Q: What does DFT-PBEsol give for a Mo<sub>Ti</sub> center (site 1 of 2) in NbTi<sub>2</sub>HfN<sub>4</sub> in P3m1 (1 of 8 replaced) (remark: doubtful: it includes the strain energy of another functional's geometry)?
A: The substitution energy is 2.71 eV.

Task: estimate the DFT-PBEsol result for a Sn<sub>In</sub> center in InBP<sub>2</sub> in R3m (1 of 7 replaced).
Answer: substitution energy 0.52 eV